| formula | case | method | remark | result |
|---|---|---|---|---|
| aqueous cleavage of the Si-N bond of Si(NHSiH3)3-NH2 (a cluster model of silicon nitride) by NH2OH (by its O) | 3 further explicit waters, etchant at 1 mol/L, associative path | ωB97M-V/SMD//B3LYP-D4 | this method missed its lab check | Gibbs energy of the reactant complex relative to the separated reactants (25 °C) 20.3 kJ/mol; Gibbs energy of the first transition state relative to the separated reactants (Si-O forms, 25 °C) 72.1 kJ/mol; Gibbs energy of the intermediate relative to the separated reactants (adduct, 25 °C) 14.7 kJ/mol; Gibbs energy of the second transition state relative to the separated reactants (Si-N breaks, 25 °C) 16.5 kJ/mol; Gibbs energy of the product complex relative to the separated reactants (25 °C) -18.5 kJ/mol |
| water attack facilitated by H₃PO₄(aq) on the SiN_x model cluster SiF₃-NH₂ with rupture of the Si–N bond | 3 further explicit waters, etchant at 1 mol/L, associative path | ωB97M-V/SMD//B3LYP-D4 | this method missed its lab check | Gibbs energy of the reactant complex relative to the separated reactants (25 °C) 32.2 kJ/mol; Gibbs energy of the first intermediate relative to the separated reactants (adduct, 25 °C) 29.2 kJ/mol; Gibbs energy of the second intermediate relative to the separated reactants (adduct, 25 °C) -38.4 kJ/mol; Gibbs energy of the third transition state relative to the separated reactants (Si-N breaks, 25 °C) 6.8 kJ/mol; Gibbs energy of the product complex relative to the separated reactants (25 °C) -64.8 kJ/mol |
| aqueous Si(OH)₃-OSi(OH)₃ + OH⁻ reaction (Si–O cleavage, SiO₂ cluster model) | 6 further explicit waters, etchant at 1 mol/L, associative path | ωB97M-V/SMD//B3LYP-D4 | this method missed its lab check | Gibbs energy of the reactant complex relative to the separated reactants (25 °C) -38.4 kJ/mol; Gibbs energy of the first transition state relative to the separated reactants (Si-O forms, 25 °C) 19.9 kJ/mol; Gibbs energy of the first intermediate relative to the separated reactants (adduct, 25 °C) 19.5 kJ/mol; Gibbs energy of the second intermediate relative to the separated reactants (adduct, 25 °C) -7.1 kJ/mol; Gibbs energy of the third transition state relative to the separated reactants (Si-O breaks, 25 °C) 7.8 kJ/mol; Gibbs energy of the product complex relative to the separated reactants (25 °C) -25.6 kJ/mol |
| the aqueous cleavage of the Ge-H bond of Ge(GeH3)(OH)2-H (a cluster model of germanium) by F⁻ | 3 further explicit waters, etchant at 1 mol/L, associative path | ωB97M-V/C-PCM//B3LYP-D4 | this method missed its lab check | Gibbs energy of the reactant complex relative to the separated reactants (25 °C) 23.4 kJ/mol; Gibbs energy of the first transition state relative to the separated reactants (Ge-F forms, 25 °C) 38.0 kJ/mol; Gibbs energy of the first intermediate relative to the separated reactants (adduct, 25 °C) 28.2 kJ/mol; Gibbs energy of the second transition state relative to the separated reactants (Ge-H breaks, 25 °C) 126.0 kJ/mol; Gibbs energy of the second intermediate relative to the separated reactants (with the bond broken and a new group on the center, 25 °C) 126.8 kJ/mol; Gibbs energy of the third transition state relative to the separated reactants (2 H transfers, 25 °C) 138.6 kJ/mol |
| cleavage of the Hf-O bond in Hf(OH)₃-OSi(OH)₃ (a model cluster for Hf silicate) by aqueous HF | 3 further explicit waters, etchant at 1 mol/L, a path on which the metal first binds the new group | LC-ωPBE-D3(BJ)/SMD//B3LYP-D4 | this method missed its lab check; includes the metal's uptake of water; the metal may hold too few waters; forms with a further bridge, which can be much lower, were left out | Gibbs energy of the reactant complex relative to the separated reactants (25 °C) -57.4 kJ/mol; Gibbs energy of the first transition state relative to the separated reactants (Hf-F forms, 25 °C) -0.9 kJ/mol; Gibbs energy of the first intermediate relative to the separated reactants (with the bond whole and a new group other than water on the metal, 25 °C) -82.3 kJ/mol; Gibbs energy of the second transition state relative to the separated reactants (2 H transfers, 25 °C) -49.7 kJ/mol; Gibbs energy of the second intermediate relative to the separated reactants (with the bond whole and a new group other than water on the metal, 25 °C) -50.5 kJ/mol; Gibbs energy of the third transition state relative to the separated reactants (Hf-O breaks, 25 °C) -21.5 kJ/mol |
| Si-Si bond cleavage in SiH(SiH₃)₂-SiH₃ (a cluster model of silicon) by NH₃ in aqueous solution | 3 further explicit waters, etchant at 1 mol/L, direct path with no adduct | ωB97M-V/C-PCM//B3LYP-D4 | this method missed its lab check | Gibbs energy of the reactant complex relative to the separated reactants (25 °C) 37.5 kJ/mol; Gibbs energy of the transition state relative to the separated reactants (Si-N forms, Si-Si breaks and H transfer, 25 °C) 152.7 kJ/mol; Gibbs energy of the product complex relative to the separated reactants (25 °C) 18.0 kJ/mol |
| splitting of the Si–N linkage of Si(NH₂)₂(OH)-NHSiH₃ (a molecular model of silicon nitride) by a pair of HF molecules in aqueous media | 3 further explicit waters, etchant at 1 mol/L, its parts already together, associative path | ωB97M-V/SMD//B3LYP-D4 | this method missed its lab check | Gibbs energy of the reactant complex relative to the separated reactants (25 °C) -13.0 kJ/mol; Gibbs energy of the first transition state relative to the separated reactants (Si-F forms, 25 °C) 4.6 kJ/mol; Gibbs energy of the first intermediate relative to the separated reactants (adduct, 25 °C) -44.6 kJ/mol; Gibbs energy of the second transition state relative to the separated reactants (3 H transfers, 25 °C) -31.9 kJ/mol; Gibbs energy of the second intermediate relative to the separated reactants (adduct, 25 °C) -70.7 kJ/mol; Gibbs energy of the third transition state relative to the separated reactants (Si-F forms, 25 °C) -49.6 kJ/mol |
| attack by water, facilitated by aqueous H₂PO₄⁻, that cleaves the Si–N linkage of a SiF₃-NHSiH₃ cluster representing silicon nitride | 3 further explicit waters, etchant at 1 mol/L, associative path | r²SCAN-D4/SMD//B3LYP-D4 | this method missed its lab check | Gibbs energy of the reactant complex relative to the separated reactants (25 °C) 14.0 kJ/mol; Gibbs energy of the first transition state relative to the separated reactants (Si-O forms and 3 H transfers, 25 °C) 14.2 kJ/mol; Gibbs energy of the first intermediate relative to the separated reactants (adduct, 25 °C) -16.7 kJ/mol; Gibbs energy of the second transition state relative to the separated reactants (H transfer, 25 °C) 0.8 kJ/mol; Gibbs energy of the second intermediate relative to the separated reactants (adduct, 25 °C) -21.2 kJ/mol; Gibbs energy of the third transition state relative to the separated reactants (Si-O forms, 25 °C) 1.0 kJ/mol |
| aqueous cleavage of the Si-O bond of C8H24O4Si4 (SMILES C[Si]1(C)O[Si](C)(C)O[Si:1](C)(C)[O:2][Si](C)(C)O1, between its mapped atoms) by OH⁻ | 3 further explicit waters, etchant at 1 mol/L, associative path | LC-ωPBE-D3(BJ)/SMD//B3LYP-D4 | this method missed its lab check | Gibbs energy of the reactant complex relative to the separated reactants (25 °C) 38.4 kJ/mol; Gibbs energy of the first transition state relative to the separated reactants (Si-O forms, 25 °C) 81.6 kJ/mol; Gibbs energy of the intermediate relative to the separated reactants (adduct, 25 °C) 71.3 kJ/mol; Gibbs energy of the second transition state relative to the separated reactants (Si-O breaks, 25 °C) 95.4 kJ/mol; Gibbs energy of the product complex relative to the separated reactants (25 °C) 22.6 kJ/mol |
| reaction of the F⁻ anion with the silicon nitride model compound Si(OH)₃-NH₂ to break the Si–N bond under aqueous conditions | no further explicit waters, etchant at 1 mol/L, associative path | LC-ωPBE-D3(BJ)/SMD//B3LYP-D4 | this method missed its lab check; with so few waters the separated reactants lie too high, so the etchant seems too reactive | Gibbs energy of the reactant complex relative to the separated reactants (25 °C) -29.5 kJ/mol; Gibbs energy of the first transition state relative to the separated reactants (Si-F forms, 25 °C) 28.8 kJ/mol; Gibbs energy of the intermediate relative to the separated reactants (adduct, 25 °C) -13.1 kJ/mol; Gibbs energy of the product complex relative to the separated reactants (25 °C) -61.5 kJ/mol |
| Si-Si bond cleavage in SiH(SiH₃)₂-SiH₃ (a cluster model of silicon) by HCl in aqueous solution | 3 further explicit waters, etchant at 1 mol/L, its parts already together, direct path with no adduct | ωB97M-V/C-PCM//B3LYP-D4 | this method missed its lab check | Gibbs energy of the reactant complex relative to the separated reactants (25 °C) 35.4 kJ/mol; Gibbs energy of the transition state relative to the separated reactants (Si-Cl forms, Si-Si breaks and H transfer, 25 °C) 147.6 kJ/mol; Gibbs energy of the product complex relative to the separated reactants (25 °C) -26.9 kJ/mol |
| reaction of H₃O⁺(aq) with the low-k SiOCH model cluster Si(OSiH₃)₂(CH₃)-OSiH₃ that hydrolyzes the Si–O bond | 3 further explicit waters, etchant at 1 mol/L, associative path | PBE0-D3(BJ)/SMD//B3LYP-D4 | this method missed its lab check; probably too high, as the hydronium must stay beside the bond | Gibbs energy of the reactant complex relative to the separated reactants (25 °C) 40.6 kJ/mol; Gibbs energy of the first transition state relative to the separated reactants (Si-O forms and H transfer, 25 °C) 96.9 kJ/mol; Gibbs energy of the intermediate relative to the separated reactants (adduct, 25 °C) 86.0 kJ/mol; Gibbs energy of the second transition state relative to the separated reactants (Si-O breaks, 25 °C) 92.8 kJ/mol; Gibbs energy of the product complex relative to the separated reactants (25 °C) 56.1 kJ/mol |
| aqueous reaction in which F⁻ breaks the Ge-Ge bond of the Ge model cluster GeH₂(GeH₃)-GeH₃ | 3 further explicit waters, etchant at 1 mol/L, direct path with no adduct | r²SCAN-D4/SMD//B3LYP-D4 | this method missed its lab check | Gibbs energy of the reactant complex relative to the separated reactants (25 °C) 34.8 kJ/mol; Gibbs energy of the intermediate relative to the separated reactants (with the bond broken and a new group on the center, 25 °C) 136.4 kJ/mol; Gibbs energy of the second transition state relative to the separated reactants (Ge-O forms and H transfer, 25 °C) 148.2 kJ/mol; Gibbs energy of the product complex relative to the separated reactants (25 °C) 72.4 kJ/mol |
| the aqueous oxidation of the Si-Si bond of SiH-Si across the dimer of a nine-atom cage cut from Si(100) and capped with H (a cluster model of silicon) by HO2⁻ | 3 further explicit waters, etchant at 1 mol/L, multistep oxidation | ωB97M-V/SMD//B3LYP-D4 | this method missed its lab check | Gibbs energy of the reactant complex relative to the separated reactants (25 °C) 21.5 kJ/mol; Gibbs energy of the first transition state relative to the separated reactants (Si-O forms, 25 °C) 30.2 kJ/mol; Gibbs energy of the intermediate relative to the separated reactants (with the bond whole, 25 °C) 16.5 kJ/mol; Gibbs energy of the second transition state relative to the separated reactants (Si-O forms, Si-Si breaks and O-O breaks, 25 °C) 43.3 kJ/mol; Gibbs energy of the product complex relative to the separated reactants (25 °C) -480.0 kJ/mol |
| Si–O hydrolysis of SiGe oxide by liquid water (cluster model: Si(OH)₃-OGe(OH)₃) | 3 further explicit waters, in pure water, associative path | ωB97M-V/SMD//B3LYP-D4 | this method missed its lab check | Gibbs energy of the reactant complex relative to the separated reactants (25 °C) 1.6 kJ/mol; Gibbs energy of the first intermediate relative to the separated reactants (adduct, 25 °C) 51.1 kJ/mol; Gibbs energy of the second transition state relative to the separated reactants (2 H transfers, 25 °C) 79.6 kJ/mol; Gibbs energy of the second intermediate relative to the separated reactants (adduct, 25 °C) 69.8 kJ/mol; Gibbs energy of the third intermediate relative to the separated reactants (adduct, 25 °C) 59.1 kJ/mol; Gibbs energy of the product complex relative to the separated reactants (25 °C) 13.6 kJ/mol |
| wet chemical oxidation of the Si-Si bond in silicon (cluster model SiH(SiH₃)F-SiH₃) by aqueous HO₂⁻ | 3 further explicit waters, etchant at 1 mol/L, multistep oxidation | ωB97M-V/C-PCM//B3LYP-D4 | this method missed its lab check | Gibbs energy of the reactant complex relative to the separated reactants (25 °C) 11.7 kJ/mol; Gibbs energy of the first intermediate relative to the separated reactants (adduct, 25 °C) 6.7 kJ/mol; Gibbs energy of the second transition state relative to the separated reactants (Si-O forms and Si-O breaks, 25 °C) 10.2 kJ/mol; Gibbs energy of the second intermediate relative to the separated reactants (with the bond whole, 25 °C) -6.2 kJ/mol; Gibbs energy of the third transition state relative to the separated reactants (Si-O forms and Si-O breaks, 25 °C) 13.1 kJ/mol; Gibbs energy of the third intermediate relative to the separated reactants (adduct, 25 °C) -40.6 kJ/mol |
| the aqueous cleavage of the Ga-N bond of Ga(OH)2(H2O)-NHGa(OH)2(H2O) (a cluster model of GaN) by HBr | 3 further explicit waters, etchant at 1 mol/L, its parts already together, a path on which the metal first binds the new group | LC-ωPBE-D3(BJ)/SMD//B3LYP-D4 | this method missed its lab check; includes the metal's uptake of water; the metal may hold too few waters; forms with a further bridge, which can be much lower, were left out | Gibbs energy of the reactant complex relative to the separated reactants (25 °C) -29.0 kJ/mol; Gibbs energy of the first transition state relative to the separated reactants (Ga-Br forms, 25 °C) -14.4 kJ/mol; Gibbs energy of the intermediate relative to the separated reactants (with the bond whole and a new group other than water on the metal, 25 °C) -48.6 kJ/mol; Gibbs energy of the second transition state relative to the separated reactants (Ga-N breaks, 25 °C) 16.7 kJ/mol; Gibbs energy of the product complex relative to the separated reactants (25 °C) -61.5 kJ/mol |
| aqueous cleavage of the B-O bond of [B(OH)F2-OSiH3]⁻ (a cluster model of borosilicate glass) by acid hydrolysis with H3O⁺ | 3 further explicit waters, etchant at 1 mol/L, dissociative path | PBE0-D3(BJ)/SMD//B3LYP-D4 | this method missed its lab check | Gibbs energy of the reactant complex relative to the separated reactants (25 °C) -0.6 kJ/mol; Gibbs energy of the first transition state relative to the separated reactants (B-O breaks, 25 °C) 52.5 kJ/mol; Gibbs energy of the intermediate relative to the separated reactants (with the bond broken and nothing in its place, 25 °C) 45.9 kJ/mol; Gibbs energy of the product complex relative to the separated reactants (25 °C) 8.0 kJ/mol |
| aqueous cleavage of the Ga-O bond of Ga(OH)2(H2O)-OSn(OH)3 (a cluster model of an oxide of In, Ga, Zn or Sn, such as IGZO or ITO) by HF with H3O⁺ | 3 further explicit waters, etchant at 1 mol/L, its parts already together, a path on which the metal first binds the new group | ωB97M-V/C-PCM//B3LYP-D4 | this method missed its lab check; includes the metal's uptake of water; the metal may hold too few waters; forms with a further bridge, which can be much lower, were left out | Gibbs energy of the reactant complex relative to the separated reactants (25 °C) -45.0 kJ/mol; Gibbs energy of the first transition state relative to the separated reactants (Ga-F forms and H transfer, 25 °C) -31.2 kJ/mol; Gibbs energy of the intermediate relative to the separated reactants (with the bond whole and a new group other than water on the metal, 25 °C) -86.1 kJ/mol; Gibbs energy of the second transition state relative to the separated reactants (Ga-O breaks, 25 °C) -60.1 kJ/mol; Gibbs energy of the product complex relative to the separated reactants (25 °C) -72.1 kJ/mol |
| AlCl₂(H₂O)–AsH₂ + H₃O⁺(aq) (Al–As acid hydrolysis, AlAs cluster model) | 3 further explicit waters, etchant at 1 mol/L, hydrolysis | r²SCAN-D4/SMD//B3LYP-D4 | this method missed its lab check; includes the metal's uptake of water; the metal may hold too few waters | Gibbs energy of the reactant complex relative to the separated reactants (25 °C) 16.5 kJ/mol; Gibbs energy of the first transition state relative to the separated reactants (H transfer, 25 °C) 26.6 kJ/mol; Gibbs energy of the intermediate relative to the separated reactants (with the bond whole and no new group other than water on the metal, 25 °C) -55.0 kJ/mol; Gibbs energy of the product complex relative to the separated reactants (25 °C) -74.8 kJ/mol |
| aqueous cleavage of the Ge-Si bond of Ge(OSiH3)3-SiH3 (a cluster model of SiGe under its native oxide) by F⁻ | 3 further explicit waters, etchant at 1 mol/L, associative path | PBE0-D3(BJ)/SMD//B3LYP-D4 | this method missed its lab check | Gibbs energy of the reactant complex relative to the separated reactants (25 °C) 35.3 kJ/mol; Gibbs energy of the intermediate relative to the separated reactants (adduct, 25 °C) 19.8 kJ/mol; Gibbs energy of the second transition state relative to the separated reactants (Ge-O forms, Ge-Si breaks and H transfer, 25 °C) 165.4 kJ/mol; Gibbs energy of the product complex relative to the separated reactants (25 °C) 8.5 kJ/mol |
| H₃PO₄-mediated Si–N bond scission in the SiCN model cluster Si(CH₃)₂(NH₂)-NHSiH₃ in water | 3 further explicit waters, etchant at 1 mol/L, associative path | ωB97M-V/C-PCM//B3LYP-D4 | this method missed its lab check | Gibbs energy of the reactant complex relative to the separated reactants (25 °C) -8.8 kJ/mol; Gibbs energy of the first transition state relative to the separated reactants (Si-O forms, 25 °C) 20.1 kJ/mol; Gibbs energy of the first intermediate relative to the separated reactants (adduct, 25 °C) -9.8 kJ/mol; Gibbs energy of the second transition state relative to the separated reactants (H transfer, 25 °C) 11.4 kJ/mol; Gibbs energy of the second intermediate relative to the separated reactants (adduct, 25 °C) -28.6 kJ/mol; Gibbs energy of the third transition state relative to the separated reactants (Si-N breaks, 25 °C) -16.5 kJ/mol |
| the aqueous cleavage of the Sn-O bond of Sn(OH)3-OSi(OH)3 (a cluster model of a silicate of Sn) by HF | 3 further explicit waters, etchant at 1 mol/L, a path on which the metal first binds the new group | ωB97M-V/C-PCM//B3LYP-D4 | this method missed its lab check; includes the metal's uptake of water; the metal may hold too few waters; forms with a further bridge, which can be much lower, were left out | Gibbs energy of the reactant complex relative to the separated reactants (25 °C) -48.1 kJ/mol; Gibbs energy of the first transition state relative to the separated reactants (Sn-F forms and 2 H transfers, 25 °C) -3.8 kJ/mol; Gibbs energy of the intermediate relative to the separated reactants (with the bond whole and a new group other than water on the metal, 25 °C) -46.7 kJ/mol; Gibbs energy of the second transition state relative to the separated reactants (Sn-O breaks, 25 °C) -27.1 kJ/mol; Gibbs energy of the product complex relative to the separated reactants (25 °C) -58.6 kJ/mol |
| aqueous cleavage of the In-O bond of In(OH)2(H2O)-OSn(OH)3 (a cluster model of an oxide of In, Ga, Zn or Sn, such as IGZO or ITO) by HF2⁻ | 3 further explicit waters, etchant at 1 mol/L, a path on which the metal first binds the new group | r²SCAN-D4/SMD//B3LYP-D4 | this method missed its lab check; includes the metal's uptake of water; the metal may hold too few waters; forms with a further bridge, which can be much lower, were left out | Gibbs energy of the reactant complex relative to the separated reactants (25 °C) -85.9 kJ/mol; Gibbs energy of the first transition state relative to the separated reactants (In-F forms, 25 °C) -59.4 kJ/mol; Gibbs energy of the first intermediate relative to the separated reactants (with the bond whole and a new group other than water on the metal, 25 °C) -116.9 kJ/mol; Gibbs energy of the second transition state relative to the separated reactants (In-F forms, 25 °C) -86.9 kJ/mol; Gibbs energy of the second intermediate relative to the separated reactants (with the bond whole and a new group other than water on the metal, 25 °C) -119.6 kJ/mol; Gibbs energy of the product complex relative to the separated reactants (25 °C) -91.3 kJ/mol |
| aqueous oxidation of the Si-Si bond of Si(AsH2)(SiH3)(OH)-SiH3 (a cluster model of silicon with arsenic) by peracetic acid | 3 further explicit waters, etchant at 1 mol/L, multistep oxidation | LC-ωPBE-D3(BJ)/SMD//B3LYP-D4 | this method missed its lab check | Gibbs energy of the reactant complex relative to the separated reactants (25 °C) 14.1 kJ/mol; Gibbs energy of the first transition state relative to the separated reactants (Si-O forms and H transfer, 25 °C) 76.2 kJ/mol; Gibbs energy of the intermediate relative to the separated reactants (adduct, 25 °C) 77.0 kJ/mol; Gibbs energy of the second transition state relative to the separated reactants (Si-O forms, Si-Si breaks and O-O breaks, 25 °C) 103.7 kJ/mol; Gibbs energy of the product complex relative to the separated reactants (25 °C) -500.1 kJ/mol |
| the aqueous cleavage of the Si-N bond of Si(SiH3)(NH2)2-NHSiH3 (a cluster model of silicon-rich nitride) by HF2⁻ | 3 further explicit waters, etchant at 1 mol/L, associative path | PBE0-D3(BJ)/SMD//B3LYP-D4 | this method missed its lab check | Gibbs energy of the reactant complex relative to the separated reactants (25 °C) 23.9 kJ/mol; Gibbs energy of the first transition state relative to the separated reactants (Si-F forms, 25 °C) 35.5 kJ/mol; Gibbs energy of the first intermediate relative to the separated reactants (adduct, 25 °C) -27.2 kJ/mol; Gibbs energy of the second transition state relative to the separated reactants (Si-F forms, 25 °C) 38.5 kJ/mol; Gibbs energy of the second intermediate relative to the separated reactants (adduct, 25 °C) 10.2 kJ/mol; Gibbs energy of the third transition state relative to the separated reactants (H transfer, 25 °C) 27.3 kJ/mol |
| aqueous cleavage of the Si-O bond of Si(OH)-O at a corner of the cube Si8O12, whose other corners bear H (a cluster model of SiO2) by HF with H3O⁺ | 3 further explicit waters, etchant at 1 mol/L, its parts already together, associative path | ωB97M-V/SMD//B3LYP-D4 | this method missed its lab check | Gibbs energy of the reactant complex relative to the separated reactants (25 °C) 29.8 kJ/mol; Gibbs energy of the first transition state relative to the separated reactants (Si-F forms and H transfer, 25 °C) 85.3 kJ/mol; Gibbs energy of the first intermediate relative to the separated reactants (adduct, 25 °C) 18.6 kJ/mol; Gibbs energy of the second intermediate relative to the separated reactants (adduct, 25 °C) 40.8 kJ/mol; Gibbs energy of the third transition state relative to the separated reactants (Si-O breaks and H transfer, 25 °C) 62.5 kJ/mol; Gibbs energy of the product complex relative to the separated reactants (25 °C) 11.8 kJ/mol |
| Ga-O cleavage by HCl(aq) in a model of Ga silicate (cluster: [Ga(OH)₃-OSi(OH)₃]⁻) | 3 further explicit waters, etchant at 1 mol/L, its parts already together, a path on which the metal first binds the new group | LC-ωPBE-D3(BJ)/SMD//B3LYP-D4 | this method missed its lab check; includes the metal's uptake of water; the metal may hold too few waters; forms with a further bridge, which can be much lower, were left out | Gibbs energy of the reactant complex relative to the separated reactants (25 °C) -33.3 kJ/mol; Gibbs energy of the intermediate relative to the separated reactants (with the bond whole and a new group other than water on the metal, 25 °C) -46.1 kJ/mol; Gibbs energy of the second transition state relative to the separated reactants (Ga-O breaks and H transfer, 25 °C) -0.7 kJ/mol; Gibbs energy of the product complex relative to the separated reactants (25 °C) -33.2 kJ/mol |
| aqueous oxidation of the Si-H bond of Si(OSiH3)(SiH3)(OH)-H (a cluster model of silicon with oxygen) by H2O2 | 3 further explicit waters, etchant at 1 mol/L, multistep oxidation | DLPNO-CCSD(T)/CBS//B3LYP-D4 plus ωB97M-V/SMD solvation | this method missed its lab check | Gibbs energy of the reactant complex relative to the separated reactants (25 °C) 30.9 kJ/mol; Gibbs energy of the intermediate relative to the separated reactants (adduct, 25 °C) 72.1 kJ/mol; Gibbs energy of the second transition state relative to the separated reactants (H-O forms, Si-H breaks, O-O breaks and H transfer, 25 °C) 112.9 kJ/mol; Gibbs energy of the product complex relative to the separated reactants (25 °C) -441.5 kJ/mol |
| aqueous cleavage of the Si-O bond of Si(CH3)(OCH3)(CH2OC(O)(C(CH3)(=CH2)))-OCH3 by acid hydrolysis with H3O⁺ | 3 further explicit waters, etchant at 1 mol/L, associative path | PBE0-D3(BJ)/SMD//B3LYP-D4 | this method missed its lab check; probably too high, as the hydronium must stay beside the bond | Gibbs energy of the reactant complex relative to the separated reactants (25 °C) 12.8 kJ/mol; Gibbs energy of the first transition state relative to the separated reactants (Si-O forms and H transfer, 25 °C) 66.7 kJ/mol; Gibbs energy of the intermediate relative to the separated reactants (adduct, 25 °C) 63.8 kJ/mol; Gibbs energy of the second transition state relative to the separated reactants (Si-O breaks and H transfer, 25 °C) 66.0 kJ/mol; Gibbs energy of the product complex relative to the separated reactants (25 °C) 15.6 kJ/mol |
| the aqueous cleavage of the Al-N bond of [Al(OH)3-NH2]⁻ (a cluster model of AlN in an alkali) by H2O2 (keeping its O-O bond) | 3 further explicit waters, etchant at 1 mol/L, a path on which the metal first binds the new group | ωB97M-V/C-PCM//B3LYP-D4 | this method missed its lab check; includes the metal's uptake of water; the metal may hold too few waters | Gibbs energy of the reactant complex relative to the separated reactants (25 °C) -57.4 kJ/mol; Gibbs energy of the first transition state relative to the separated reactants (Al-O forms, 25 °C) -14.3 kJ/mol; Gibbs energy of the intermediate relative to the separated reactants (with the bond whole and a new group other than water on the metal, 25 °C) -60.7 kJ/mol; Gibbs energy of the second transition state relative to the separated reactants (Al-N breaks, 25 °C) -55.4 kJ/mol; Gibbs energy of the product complex relative to the separated reactants (25 °C) -72.0 kJ/mol |
| aqueous reaction between the OH⁻ anion and SiH(SiH₃)₂-H (a cluster analogue of silicon) that breaks the Si–H bond | no further explicit waters, etchant at 1 mol/L, associative path | ωB97M-V/SMD//B3LYP-D4 | this method missed its lab check; with so few waters the separated reactants lie too high, so the etchant seems too reactive | Gibbs energy of the reactant complex relative to the separated reactants (25 °C) 18.5 kJ/mol; Gibbs energy of the first transition state relative to the separated reactants (Si-O forms, 25 °C) 27.0 kJ/mol; Gibbs energy of the intermediate relative to the separated reactants (adduct, 25 °C) -19.5 kJ/mol; Gibbs energy of the second transition state relative to the separated reactants (Si-H breaks and H transfer, 25 °C) 21.1 kJ/mol; Gibbs energy of the product complex relative to the separated reactants (25 °C) -75.1 kJ/mol |